Simulation summary

At the DFT (r2SCAN) level, a (0 1 0)-oriented TiGeSi surface [Cmcm] (remark: on (010), nearest to Ge) shows an energy of H2's fragments side by side in r2SCAN of 0.70 eV.

At the DFT (r2SCAN) level, a (1 0 0)-oriented Rh₃InC surface [Pm3̄m] (remark: on the RhIn side of (100), nearest to Rh) shows an energy of H2's fragments side by side in r2SCAN of -0.49 eV.

At the DFT (r2SCAN) level, a (101̄3)-oriented Ti₄GeN₃ surface [P6₃/mmc] (remark: on the TiGeN side of (10−13), nearest to Ti) shows an energy of H2's fragments side by side in r2SCAN of -2.64 eV.